Calculated properties

the gas-phase abstraction by OH from the nickel complex Ni(tmeda)Cl$_2$, yielding Ni(CH$_3$N(CH$_2$)CH$_2$CH$_2$N(CH$_3$)CH$_3$)Cl$_2$ and H$_2$O (tmeda: tetramethylethylenediamine) was studied in transition-state theory with Eckart tunneling on ωB97M-V//ωB97X-D3(BJ) (ωB97X-V for some structures) (remark: not checked against measurements; spin-contaminated), where its decadic logarithm of the reaction rate constant in cm³ per molecule per second at 100 °C in the high-pressure limit equals -19.7, its decadic logarithm of the reaction rate constant in cm³ per molecule per second at 200 °C in the high-pressure limit equals -18.6, its decadic logarithm of the reaction rate constant in cm³ per molecule per second at 300 °C in the high-pressure limit equals -17.9 and its decadic logarithm of the reaction rate constant in cm³ per molecule per second at 400 °C in the high-pressure limit equals -17.3.

the gas-phase protolysis MoH(CH3O)Cp2 + CH3OH → Mo(CH3O)2Cp2 + H2 was studied in transition-state theory with Eckart tunneling on ωB97M-V//ωB97X-D3(BJ) (remark: this method missed its lab check on rates), where its decadic logarithm of the reaction rate constant in cm³ per molecule per second at 100 °C in the high-pressure limit equals -41.3, its decadic logarithm of the reaction rate constant in cm³ per molecule per second at 200 °C in the high-pressure limit equals -35.5, its decadic logarithm of the reaction rate constant in cm³ per molecule per second at 300 °C in the high-pressure limit equals -31.7 and its decadic logarithm of the reaction rate constant in cm³ per molecule per second at 400 °C in the high-pressure limit equals -29.0.

Within transition-state theory with Eckart tunneling on CCSD(T)//ωB97X-D3(BJ), the gas-phase protolysis B(CH3)3 + CH3CH2OH → B(CH3)2(OCH2CH3) + CH4 (remark: the same calculation in ωB97M-V missed its lab check on rates) is found to have a decadic logarithm of the reaction rate constant in cm³ per molecule per second at 100 °C in the high-pressure limit of -26.2, a decadic logarithm of the reaction rate constant in cm³ per molecule per second at 200 °C in the high-pressure limit of -23.9, a decadic logarithm of the reaction rate constant in cm³ per molecule per second at 300 °C in the high-pressure limit of -22.3 and a decadic logarithm of the reaction rate constant in cm³ per molecule per second at 400 °C in the high-pressure limit of -21.2.

gas-phase Cl$_2$ activation by RhH(CO)$_3$ through oxidative addition to yield RhHCl$_2$(CO)$_3$ was studied in transition-state theory with Eckart tunneling on r2SCAN-D4//ωB97X-D3(BJ) (remark: the same calculation in ωB97M-V missed its lab check on rates; spin-contaminated; may be far slower at low pressure), where its decadic logarithm of the reaction rate constant in cm³ per molecule per second at 100 °C in the high-pressure limit equals -17.7, its decadic logarithm of the reaction rate constant in cm³ per molecule per second at 200 °C in the high-pressure limit equals -17.0, its decadic logarithm of the reaction rate constant in cm³ per molecule per second at 300 °C in the high-pressure limit equals -16.4 and its decadic logarithm of the reaction rate constant in cm³ per molecule per second at 400 °C in the high-pressure limit equals -16.0.

Within transition-state theory with Eckart tunneling on r2SCAN-D4//ωB97X-D3(BJ), the gas-phase ligand exchange Cu(dmap)2 + SiH2Cl2 → CuH(dmap) + SiHCl2OCH(CH2N(CH3)2)(CH3) (dmap: 1-dimethylamino-2-propoxide) (remark: not checked against measurements; overstated, as the saddle lies below the reactants) is found to have a decadic logarithm of the reaction rate constant in cm³ per molecule per second at 100 °C in the high-pressure limit of -12.6, a decadic logarithm of the reaction rate constant in cm³ per molecule per second at 200 °C in the high-pressure limit of -13.4, a decadic logarithm of the reaction rate constant in cm³ per molecule per second at 300 °C in the high-pressure limit of -14.0 and a decadic logarithm of the reaction rate constant in cm³ per molecule per second at 400 °C in the high-pressure limit of -14.3.

the gas-phase oxidative addition IrCp + H2O → IrHCp(OH) was studied in transition-state theory with Eckart tunneling on ωB97M-V//ωB97X-D3(BJ) (remark: this method missed its lab check on rates; needs a change of spin, so may be far slower; another path, which needs no crossing of spins, may set the rate; overstated, as the saddle lies below the reactants; may be far slower at low pressure; strong spin-orbit coupling is left out), where its log10(k$_∞$/cm³ molecule⁻¹ s⁻¹) at 100 °C on the singlet surface equals -9.3, its log10(k$_∞$/cm³ molecule⁻¹ s⁻¹) at 200 °C on the singlet surface equals -9.5, its log10(k$_∞$/cm³ molecule⁻¹ s⁻¹) at 300 °C on the singlet surface equals -10.0 and its log10(k$_∞$/cm³ molecule⁻¹ s⁻¹) at 400 °C on the singlet surface equals -10.5.

Within transition-state theory with Eckart tunneling on ωB97M-V//ωB97X-D3(BJ), the gas-phase oxidative addition CuCp + SiH4 → CuH(SiH3)Cp (remark: this method missed its lab check on rates; part of the path wasn't followed, so the barrier may be higher; needs a change of spin, so may be far slower; may be far slower at low pressure; a path in another spin may be far faster) is found to have a common logarithm of the limiting high-pressure second-order rate constant in cm³/(molecule·s) at 100 °C via the triplet pathway of -39.5, a common logarithm of the limiting high-pressure second-order rate constant in cm³/(molecule·s) at 200 °C via the triplet pathway of -33.5, a common logarithm of the limiting high-pressure second-order rate constant in cm³/(molecule·s) at 300 °C via the triplet pathway of -29.6 and a common logarithm of the limiting high-pressure second-order rate constant in cm³/(molecule·s) at 400 °C via the triplet pathway of -26.8.

the gas-phase oxidative addition of SiH$_2$Cl$_2$ to Cu(acac) to form CuH(SiHCl$_2$)(acac) (acac: acetylacetonate) was studied in transition-state theory with Eckart tunneling on PW6B95-D3(BJ)//ωB97X-D3(BJ) (remark: the same calculation in ωB97M-V missed its lab check on rates; a lower saddle may exist; needs a change of spin, so may be far slower; may be far slower at low pressure; a path in another spin may be far faster), where its common logarithm of the limiting high-pressure second-order rate constant in cm³/(molecule·s) at 100 °C via the triplet pathway equals -43.1, its common logarithm of the limiting high-pressure second-order rate constant in cm³/(molecule·s) at 200 °C via the triplet pathway equals -37.1, its common logarithm of the limiting high-pressure second-order rate constant in cm³/(molecule·s) at 300 °C via the triplet pathway equals -33.2 and its common logarithm of the limiting high-pressure second-order rate constant in cm³/(molecule·s) at 400 °C via the triplet pathway equals -30.4.

Within transition-state theory with Eckart tunneling on ωB97M-V//ωB97X-D3(BJ), the gas-phase ligand-exchange reaction ZrF$_4$ + SiCl$_4$ → ZrClF$_3$ + SiCl$_3$F (remark: not checked against measurements; part of the path wasn't followed, so the barrier may be higher) is found to have a decadic logarithm of the reaction rate constant in cm³ per molecule per second at 100 °C in the high-pressure limit of -21.1, a decadic logarithm of the reaction rate constant in cm³ per molecule per second at 200 °C in the high-pressure limit of -19.7, a decadic logarithm of the reaction rate constant in cm³ per molecule per second at 300 °C in the high-pressure limit of -18.8 and a decadic logarithm of the reaction rate constant in cm³ per molecule per second at 400 °C in the high-pressure limit of -18.1.

Within transition-state theory with Eckart tunneling on CCSD(T)//ωB97X-D3(BJ), the gas-phase protolysis SiH(CH3)3 + CH3C(O)OH → Si(CH3)3(OC(CH3)(O)) + H2 (remark: the same calculation in ωB97M-V missed its lab check on rates) is found to have a decadic logarithm of the reaction rate constant in cm³ per molecule per second at 100 °C in the high-pressure limit of -31.0, a decadic logarithm of the reaction rate constant in cm³ per molecule per second at 200 °C in the high-pressure limit of -27.6, a decadic logarithm of the reaction rate constant in cm³ per molecule per second at 300 °C in the high-pressure limit of -25.3 and a decadic logarithm of the reaction rate constant in cm³ per molecule per second at 400 °C in the high-pressure limit of -23.7.

the gas-phase ligand-exchange reaction SiH$_3$N(CH$_3$)$_2$ + BBr$_3$ → SiH$_2$BrN(CH$_3$)$_2$ + BHBr$_2$ was studied in transition-state theory with Eckart tunneling on ωB97M-V//ωB97X-D3(BJ) (remark: not checked against measurements), where its decadic logarithm of the reaction rate constant in cm³ per molecule per second at 100 °C in the high-pressure limit equals -19.2, its decadic logarithm of the reaction rate constant in cm³ per molecule per second at 200 °C in the high-pressure limit equals -18.4, its decadic logarithm of the reaction rate constant in cm³ per molecule per second at 300 °C in the high-pressure limit equals -17.9 and its decadic logarithm of the reaction rate constant in cm³ per molecule per second at 400 °C in the high-pressure limit equals -17.6.

Within transition-state theory with Eckart tunneling on ωB97M-V//ωB97X-D3(BJ), the gas-phase ligand-exchange reaction SiH$_2$(OCH$_3$)$_2$ + AlH$_3$ → SiH$_3$OCH$_3$ + AlH$_2$(CH$_3$O) (remark: not checked against measurements; overstated, as the saddle lies below the reactants) is found to have a decadic logarithm of the reaction rate constant in cm³ per molecule per second at 100 °C in the high-pressure limit of -9.3, a decadic logarithm of the reaction rate constant in cm³ per molecule per second at 200 °C in the high-pressure limit of -9.5, a decadic logarithm of the reaction rate constant in cm³ per molecule per second at 300 °C in the high-pressure limit of -10.0 and a decadic logarithm of the reaction rate constant in cm³ per molecule per second at 400 °C in the high-pressure limit of -10.4.

Within transition-state theory with Eckart tunneling on PBE0-D3(BJ)//ωB97X-D3(BJ), the gas-phase oxidative addition Cu(hfac) + CH3OH → CuH(CH3O)(hfac) (hfac: hexafluoroacetylacetonate) (remark: the same calculation in ωB97M-V missed its lab check on rates; in ωB97M-V at 300 °C it's limited by the product's own Gibbs energy, so only an upper bound; a species has a lower, rearranged form; may be far slower at low pressure) is found to have a decadic logarithm of the reaction rate constant in cm³ per molecule per second at 100 °C in the high-pressure limit of -30.8, a decadic logarithm of the reaction rate constant in cm³ per molecule per second at 200 °C in the high-pressure limit of -27.4, a decadic logarithm of the reaction rate constant in cm³ per molecule per second at 300 °C in the high-pressure limit of -25.2 and a decadic logarithm of the reaction rate constant in cm³ per molecule per second at 400 °C in the high-pressure limit of -23.6.

the gas-phase ligand exchange Ru(MeCp)2 + Al(CH3)3 → Ru(MeCp)(CH3) + Al(MeCp)(CH3)2 was studied in transition-state theory with Eckart tunneling on r2SCAN-D4//ωB97X-D3(BJ) (remark: not checked against measurements; in ωB97M-V at 300 °C it's limited by the products' separation, so only an upper bound; one step's saddle wasn't found in DFT), where its decadic logarithm of the reaction rate constant in cm³ per molecule per second at 100 °C in the high-pressure limit equals -48.0, its decadic logarithm of the reaction rate constant in cm³ per molecule per second at 200 °C in the high-pressure limit equals -39.3, its decadic logarithm of the reaction rate constant in cm³ per molecule per second at 300 °C in the high-pressure limit equals -33.6 and its decadic logarithm of the reaction rate constant in cm³ per molecule per second at 400 °C in the high-pressure limit equals -29.6.

Within transition-state theory with Eckart tunneling on PBE0-D3(BJ)//ωB97X-D3(BJ), the bimolecular oxidative-addition reaction between PtCl2(CO)(g) and HF(g) producing PtHCl2F(CO)(g) (remark: the same calculation in ωB97M-V missed its lab check on rates; may be far slower at low pressure) is found to have a decadic logarithm of the reaction rate constant in cm³ per molecule per second at 100 °C in the high-pressure limit of -28.7, a decadic logarithm of the reaction rate constant in cm³ per molecule per second at 200 °C in the high-pressure limit of -25.4, a decadic logarithm of the reaction rate constant in cm³ per molecule per second at 300 °C in the high-pressure limit of -23.2 and a decadic logarithm of the reaction rate constant in cm³ per molecule per second at 400 °C in the high-pressure limit of -21.6.

Within transition-state theory with Eckart tunneling on PBE0-D3(BJ)//ωB97X-D3(BJ), the gas-phase protolysis Cu(dmap)2 + CH3CH(CH3)OH → Cu(CH3CH(CH3)O)(dmap) + Hdmap (Hdmap: 1-dimethylamino-2-propanol, dmap: 1-dimethylamino-2-propoxide) (remark: the same calculation in ωB97M-V missed its lab check on rates; in ωB97M-V at 300 °C it's limited by the products' separation, so only an upper bound; overstated, as the saddle lies below the reactants) is found to have a decadic logarithm of the reaction rate constant in cm³ per molecule per second at 100 °C in the high-pressure limit of -19.3, a decadic logarithm of the reaction rate constant in cm³ per molecule per second at 200 °C in the high-pressure limit of -17.0, a decadic logarithm of the reaction rate constant in cm³ per molecule per second at 300 °C in the high-pressure limit of -15.8 and a decadic logarithm of the reaction rate constant in cm³ per molecule per second at 400 °C in the high-pressure limit of -15.7.